With TPSSh, we obtain for Cd2Hg2SeTe3 (No. 25) a calculated smallest direct gap of 0.484 eV.
With LC-ωPBE, we obtain for Ba2LaNbO6 (C2/m) a calculated smallest direct gap of 10.17 eV.
With HSE06, we obtain for ZnTiN2 (zinc titanium nitride) (No. 122) (+1.5% biaxial strain in the (001) plane) a calculated smallest direct gap of 3.666 eV.
Calculations on LuMgNO (No. 123) (on the lattice of LuFeNO) with LDA yield a calculated smallest direct gap of 0.806 eV.